DD-RSH-CAM run on KCsH₂I₄ in I422, pressure: 0.5 GPa finished: calculated band gap = 5.99 eV
LDA run on YAg₂RbCl₆ in R3̄ (remark: without LO-TO splitting) finished: highest zone-center phonon frequency = 261 cm⁻¹
r2SCAN run on Fe₂InCu₃S₆ in C2 (remark: not the ground state; doubtful: it includes the strain energy of another functional's geometry) finished: energy of mixing from CuInS2 and CuFeS2 in the P-4m2 structure = -137.3 meV/atom
MS-B86bl run on Cu5Al in F-43m finished: volume = 12.5 Å³ per atom
r2SCAN run on IrBa₂H₅ in I4mm, lattice fixed to that of Sr₂IrH₅ finished: calculated smallest direct gap = 0.585 eV
PBEsol run on Ag₂BaGe₂ in I4/mmm finished: resistivity from phonons at 300 K (in the basal plane) = 19.77 μΩ cm, resistivity from phonons at 300 K (along c) = 9.952 μΩ cm, electron-phonon coupling constant λ = 0.365, electrons' mean free path at 300 K = 10.26 nm
LDA run on In₂ZnLa₃ in P4/mmm, (001) biaxial strain, ε = +1.5% finished: density of states within about 0.2 eV of the Fermi level = 0.862 states/eV per atom, energy relative to the unstrained cell = 1.717 meV/atom, mean in-plane stress, positive in tension = 0.708 GPa
MS0 run on AlGaNiAg in P4mm finished: density of states within about 0.2 eV of the Fermi level = 0.251 states/eV per atom, mean Fermi velocity = 8.847 10⁵ m/s